Compound & Space group & Case & Functional & Remark & Result \\
\hline
Rh3Co4 & R-3m & (11-20) surface, 6.5 Å film & DFT-PBEsol & - & surface energy per unit area 2.65 J m⁻² \\
zirconium monogermanide (ZrGe) & Pnma, #62 & (0 0 1) surface plane, 10.7 Å thick film & DFT (LDA) & doubtful: it includes the strain energy of another functional's geometry & surface energy per unit area 1.64 J m⁻² \\
Mo10Si5P & I422 & - & DFT (r2SCAN) & - & density of states N(E) averaged over approximately E$_{F}$ ± 0.4 eV 0.666 states/eV per atom \\
Cu2ZrTe3 & C2/m & - & DFT (r2SCAN) & - & a-axis length 20.55 Å; lattice parameter b 4.089 Å; lattice parameter c 7.361 Å \\
Hf$_{2}$Zr$_{2}$N$_{3}$ & P-1, #2 & V$_{\mathrm{Zr}}^{0}$ center, 28 atoms per supercell & r2SCAN+SOC & - & density of states N(E) averaged over approximately E$_{F}$ ± 0.4 eV 0.332 states/eV per atom \\
VCu$_{2}$ & P6/mmm, #191 & (11-20) surface plane, 8.3 Å thick film & OFR2 & - & WF 4.94 eV \\
Mn$_{2}$Rh$_{3}$Ge & Cmmm, #65 & (0 1 0) surface plane, 6.4 Å thick film & DFT-PBEsol & - & average nearest-neighbour interatomic distance 2.525 Å; film thickness measured between the outermost atomic centers 4.348 Å; minimum interatomic distance 2.438 Å \\
CoCu$_{8}$ & I4/mmm, #139 & (0 0 1) surface plane, 5.3 Å thick film & DFT (r2SCAN) & - & average nearest-neighbour interatomic distance 2.502 Å; film thickness measured between the outermost atomic centers 3.567 Å; minimum interatomic distance 2.499 Å \\
ordered MoBr$_{3.5}$Cl$_{0.5}$ & Cm, #8 & - & r2SCAN+rVV10 & - & magnetization M 0.20 Bohr magnetons per atom \\
Zr$_{2}$Co$_{2}$Al & Immm, #71 & (0 1 0) surface plane, 10.4 Å thick film & HISS & - & density of states N(E) averaged over approximately E$_{F}$ ± 0.2 eV 0.434 states/eV per atom \\
Ta11Nb & Cmmm & (010) surface, 7.0 Å film & DFT (r2SCAN) & - & WF 4.89 eV \\
Y$_{5}$Sc$_{3}$P$_{8}$ & R-3m, #166 & - & DFT (r2SCAN) & - & compression modulus 93 GPa \\
Al$_{2}$B$_{5}$N$_{7}$ & Cm, #8 & V$_{\mathrm{Al}}^{0}$ center, 70 atoms per supercell & DFT (LDA) & doubtful: the moment doesn't fit the electron count, so bands are partly filled on this k-mesh & calculated largest energy gap near the Fermi level 1.523 eV; calculated energy of the lowest unoccupied state relative to the highest occupied state 0.000 eV \\
RhPtPd$_{2}$Ga$_{2}$ & - & film, in (110) orientation,, film thickness ~7 Å, plane indexed on the ordered lattice, In replacing the outermost Ga atoms & SG4 & - & WF 4.35 eV \\
K$_{2}$NaSbO$_{4}$ & I-4, #82 & (1 0 0) surface plane, 12.2 Å thick film & DFT (LDA) & doubtful: it includes the strain energy of another functional's geometry & surface energy per unit area 0.40 J m⁻² \\
MgEr$_{2}$ & I4/mmm, #139 & (0 0 1) surface plane, 6.6 Å thick film & DFT-PBEsol & - & maximum local spin moment 2.315 μ_B \\
La2Pt5Zn5 & Pmmm & neutral La vacancy (next to 10 Pt and 8 Zn), 24-atom cell & DFT (r2SCAN) & - & density of states N(E) averaged over approximately E$_{F}$ ± 0.4 eV 0.397 states/eV per atom \\
Co$_{3}$CuAu$_{4}$In$_{4}$ & P2/m, #10 & - & vdW-DF-cx & - & magnetization M 0.17 Bohr magnetons per atom \\
ZrNiCuAl & F-43m & Ga substituting for Al, 1 in 8 & BLYP & - & density of states N(E) averaged over approximately E$_{F}$ ± 0.4 eV 0.471 states/eV per atom \\
ZnSnSbBi & - & film, in (11-20) orientation,, film thickness ~9 Å, plane indexed on the ordered lattice, As replacing the outermost Bi atoms & hybrid DFT (HSE06) & - & calculated band gap E$_{g}$ 0.52 eV \\
LiSr$_{2}$CuO$_{4}$ & P4/mmm, #123 & V$_{\mathrm{Cu}}^{0}$ center, 32 atoms per supercell & DFT (r2SCAN) & - & mean outward NN displacement Δr around the defect 0.220 Å; largest host-atom relaxation distance 0.220 Å \\
4H-lead(II) iodide & - & 2D slab, 4 monolayers & PBEsol+D3 & - & CBM depth below vacuum 3.77 eV \\
Y$_{2}$Al$_{3}$Si$_{2}$ & C2/m, #12 & (0 0 1) surface plane, 6.4 Å thick film & MACE-MPA-0 (machine-learned potential) & - & surface energy per unit area 1.25 J m⁻² \\
In$_{5}$GaN$_{6}$ & R3, #146 & O$_{\mathrm{N}}$ center (site 4 of 4), on 1 of 12 sublattice sites & BEEF-vdW & - & substitutional energy -2.47 eV \\
barium thiosilicate (Ba$_{2}$SiS$_{4}$) & Ama2, #40 & Sb$_{\mathrm{Si}}$ center, on 1 of 4 sublattice sites & hybrid DFT (HSE06) & - & calculated largest energy gap near the Fermi level 1.467 eV; calculated energy of the lowest unoccupied state relative to the highest occupied state 1.025 eV; total spin moment m$_{s}$ of the cell 1 μ_B; maximum local spin moment 0.254 μ_B \\
ordered ZnSnSi$_{0.5}$Ge$_{0.5}$O$_{5}$ & C2, #5 & - & SevenNet-0 (machine-learned potential) & - & highest Γ-point phonon frequency of the simulation cell 895.0 cm^-1; energy relative to the composition-weighted average of ZnSnGeO$_{5}$ and ZnSnSiO$_{5}$ in their C2/c forms 3.471 meV atom⁻¹ \\
ScNb$_{8}$ & I4/mmm, #139 & - & DFT (LDA) & - & density of states N(E) averaged over approximately E$_{F}$ ± 0.4 eV 1.388 states/eV per atom \\
V$_{3}$CoNi$_{2}$ & P4/mmm, #123 & - & DFT (r2SCAN) & - & formation enthalpy -0.14 eV per atom \\
V$_{10}$MnCuSi$_{4}$ & I-42m, #121 & - & DFT (r2SCAN) & - & theoretical density 6.138 g/cc; average nearest-neighbour interatomic distance 2.363 Å; a-axis length 6.555 Å; lattice parameter c 9.322 Å; average distance between Mn and its 14 nearest neighbours 2.681 Å; average distance between Cu and its 14 nearest neighbours 2.726 Å \\
Mg$_{2}$SeI$_{2}$ & R-3m, #166 & 2D slab, 3 monolayers & rev-vdW-DF2 & - & effective mass of electrons 0.32 m_e \\
Y$_{6}$BiO$_{12}$ & R-3, #148 & S$_{\mathrm{O}}$ center (3-fold site), dopant: S, 8.33% & DFT (r2SCAN) & - & lattice parameter c 9.639 Å; average of the 3 shortest interatomic distances from the doping site 2.634 Å; atomic volume change ΔΩ/Ω$_{0}$ 5.855 % \\
VPd$_{4}$Ni$_{3}$Ge$_{4}$ & Amm2, #38 & neutral vanadium self-interstitial, pure-element reservoirs, 36-atom supercell & MACE-MPA-0 (machine-learned potential) & - & formation energy 1.94 eV \\